crystal & system & theory & remark & result \\
\hline
indium zinc oxide (amorphous, 1 In per 2 Zn) & O atom (bonded to 1 In and 3 Zn; 3.45 Å from the defect) at an O vacancy (charge +2; the missing O was bonded to 1 In and 3 Zn; nearest metals In at 2.3 Å, Zn at 2.4 Å, Zn at 2.5 Å, Zn at 2.7 Å and Zn at 3.3 Å) & LAK on r²SCAN geometries & such values missed their lab check; a learned potential made the glass & quadrupole coupling C_Q of ¹⁷O -1.29 MHz \\
elementary step CH$_2$NH* → CHNH* + H* at the N/Ti-terminated (100) surface of TiN & - & harmonic transition-state theory on optB88-vdW//rev-vdW-DF2 & the same calculation in rev-vdW-DF2 missed its lab check on barriers & log10 of the forward rate constant in s⁻¹ (200 °C) -0.4; log10 of the forward rate constant in s⁻¹ (300 °C) 1.7; log10 of the forward rate constant in s⁻¹ (400 °C) 3.1; log10 of the backward rate constant in s⁻¹ (300 °C, per site at unit coverages) 6.7; log10 of the reaction probability per collision from the gas (300 °C) -5.6 \\
ZB AsGa & substitutional selenium on the arsenic site, N$_{defect}$ = 1e20 cm^-3, charge state +1, free-carrier scattering omitted & r²SCAN + T-matrix and Boltzmann transport & this method missed its lab check on dopants that give free carriers; the defect's scattering is probably a little low & mean phonon-defect scattering rate from the force-constant change alone (0.5 THz) 0.0024 ns⁻¹; mean phonon-defect scattering rate from the force-constant change alone (1 THz) 0.053 ns⁻¹; mean phonon-defect scattering rate from the force-constant change alone (1.5 THz) 0.62 ns⁻¹; mean phonon-defect scattering rate from the force-constant change alone (2 THz) 4.6 ns⁻¹; mean phonon-defect scattering rate from the force-constant change alone (3 THz) 5.5 ns⁻¹; mean phonon-defect scattering rate from the force-constant change alone (4 THz) 4.0 ns⁻¹ \\
gaseous Ru(PhEt)(cod) & name: (1,5-cyclooctadiene)(ethylbenzene)ruthenium & binary-encounter-Bethe (BEB) theory on Hartree-Fock orbitals with an ωB97M-V threshold & not checked against measurements; Hartree-Fock's electronic state may differ from DFT's & total electron-impact ionization cross section at 50 eV 41.5 Å²; total electron-impact ionization cross section at 70 eV 43.9 Å²; total electron-impact ionization cross section at 100 eV 42.7 Å²; total electron-impact ionization cross section at 200 eV 33.9 Å²; total electron-impact ionization cross section at 500 eV 19.9 Å²; total electron-impact ionization cross section at 1000 eV 12.1 Å² \\
hydrogenated a-SiCN containing 39 atom % H (Si$_{36}$N$_{22}$C$_{28}$H$_{54}$ supercell) & one H2 molecule, at the diffusion bottleneck of one model cell, within a ring of 12 silicon, 5 carbon and 7 nitrogen atoms, centred 1.75 Å from the nearest atom of the undistorted glass, with a closest contact of 1.87 Å between H and H & r²SCAN+rVV10 & not checked against measurements; the glass is a bond-switching model & barrier to permeation (highest point of the easiest path through the glass, relative to the free gas) 0.65 eV; barrier to diffusion (highest point of the easiest path through the glass, relative to the lowest site) 0.77 eV; zero-point correction to the barrier to permeation 0.11 eV \\
amorphous SiO_x network with stoichiometry x = 1.75 (represented by Si$_{40}$O$_{70}$) & reaction Si-Si + HF → Si-F + H-Si of one molecule with one Si-Si bond, cleaving one typical 2.32 Å bond, attacked Si center with 3 O and 1 Si ligands, leaving Si with 3 O and 1 Si, angles to the bond at the leaving atom 104°, 114° and 115° & PBE0-D3(BJ) on r²SCAN+rVV10 geometries & the glass is a bond-switching model & calculated gap of the cell at Γ (before the molecule comes) 6.54 eV; calculated gap of the cell at Γ (with the molecule beside it, before it reacts) 6.53 eV; calculated gap of the cell at Γ (at the transition state) 6.61 eV; calculated gap of the cell at Γ (in the product) 6.58 eV \\
tetragonal (P42/nmc) ZrO$_2$ co-doped with Gd on 6.25% and Ga on 6.25% of the cation sites, with compensating vacancies on 3.12% of the O sites & zero stress, one Zr$_{28}$Gd$_2$Ga$_2$O$_{62}$ special quasirandom structure (SQS) & r²SCAN+rVV10 & - & mean Born effective charge of Gd 4.05 e; mean Born effective charge of Zr 5.36 e; mean Born effective charge of Ga 3.27 e; mean Born effective charge of O -2.66 e \\
bare rutile SnO2(110) & ordered monolayer of the phosphonic acid C18H39O3P (R-PO(OH)2 → RPO3H* + H*, R = octadecyl, H* on a surface anion), coverage 4.66 molecules nm⁻², 2 per surface cell & optB88-vdW on rev-vdW-DF2 geometries & not checked against measurements; sensitive to the slab's thickness; not every molecule is bonded to the surface; protons moved, so the layer isn't quite the equation's product & reaction energy per molecule (from the uncoated surface and the gas, negative if favourable) -4.76 eV \\
O⁺ fragment ion production via e⁻ + SOF → SF + O⁺ + 2e⁻ in the gas phase & - & r²SCAN-D4//ωB97X-D3(BJ) & not checked against measurements & thermochemical threshold energy at 0 K 19.30 eV \\
aqueous conversion of [B(O2)(OH)3]²⁻ (tetrahedral, singlet, ligand bound by 1 O) to [BO2(HO2)]²⁻ (trigonal planar, singlet, ligand bound by 1 O, protonated at O) & balanced by liquid water; ligand, in any protonation state: peroxide & LC-ωPBE-D3(BJ)/SMD//B3LYP-D4 with no outer waters & not checked against measurements & standard Gibbs energy change at 25 °C 7.2 kJ/mol \\
amorphous In-Ga-Zn-O (In:Ga:Zn = 5:1:6) & In atom (bonded to 5 O; to 6 O without the defect; 2.78 Å from the defect) at an O vacancy (charge +2; the missing O was bonded to 4 In; nearest metals In at 1.8 Å, In at 2.2 Å, In at 2.2 Å, In at 2.8 Å and In at 3.6 Å) & r2SCAN & not checked against measurements; a learned potential made the glass; includes a lasting rearrangement of the glass; without the cell's charged background, about 0.2 eV higher per unit of positive charge; with the core hole its sign may differ & initial-state In 1s binding-energy shift (relative to its element's mean in the defect-free film) 0.33 eV; initial-state In 1s binding-energy shift (relative to the same atom without the defect) -0.12 eV \\
V_O near the nitrided SiO$_2$/polar-face 4H-SiC interface & 4.6 Å inside amorphous SiO$_2$ from interface 1 between nitrided SiO$_2$ and the (0001) Si face of 4H-SiC, 2-fold Si-coordinated site & HISS & one site in one model; one charge is only metastable; the same calculation in HSE06 missed its lab check & transition level above valence band of 4H-SiC (+1/0) -0.12 eV; transition level above valence band of 4H-SiC (0/-1) 4.62 eV \\